DFT-r2SCAN gives ZrMn2 [P63/mmc] a D(EF) of 0.49 per eV per atom.
DFT-r2SCAN gives FeRhIrPd [P4mm] a D(EF) of 1.03 per eV per atom.
DFT-r2SCAN predicts that TaPt3 [P63/mmc] has a D(EF) of 0.45 per eV per atom.
DFT-r2SCAN gives Nb13Pd3 [Amm2] a D(EF) of 0.84 per eV per atom.
DFT-r2SCAN gives Ni14AlSi [P4/mmm] a D(EF) of 1.17 per eV per atom.
DFT-r2SCAN gives TiPd2 [Immm] a D(EF) of 0.46 per eV per atom.
DFT-r2SCAN predicts that ThP2 [Pnma] has a D(EF) of 0.11 per eV per atom.
DFT-r2SCAN predicts that Sc2CoAs2 [P63/mmc] has a D(EF) of 0.18 per eV per atom.
DFT-r2SCAN gives Co28Al [I-43m] a D(EF) of 0.62 per eV per atom.
r²SCAN+rVV10 gives Sr4AlSb4 [P42/nmc] a D(EF) of 0.53 per eV per atom.
DFT-r2SCAN gives Rh5PtZn6 [Cmmm] a D(EF) of 0.40 per eV per atom.
DFT-r2SCAN gives CoPdAs6 [C2/m] a D(EF) of 0.39 per eV per atom.
DFT-r2SCAN predicts that CuAuSi [F-43m] has a D(EF) of 0.35 per eV per atom.
DFT-r2SCAN predicts that YInGaSn [Pmmm] has a D(EF) of 0.38 per eV per atom.
r²SCAN+rVV10 gives lanthanum bismuthide (LaBi) [Fm-3m] a D(EF) of 0.078 per eV per atom.
DFT-r2SCAN gives SmNi2P2 [I4/mmm] a D(EF) of 0.33 per eV per atom.